Computed values

r2SCAN+rVV10 gives the band of the antisymmetric Hf-Cl stretch of Cl bonded to Hf (one mode per cell) at the reacting site after the step Ge-O-H* + HfCl4 → Ge-O-HfCl3* + HCl (earlier: GeCl4 binds at O-H and loses Cl as HCl, then H2O replaces the grafted group's Cl with OH, releasing HCl (three times)) on α-cristobalite SiO2(101) with 4.9 single silanols per nm² (1.6 nm² cell) (remark: not checked against measurements; the product may have lower forms; less sure, as it couples to atoms that were held) an integrated IR absorption intensity per cell, polarised along the surface normal of 0.0 km/mol.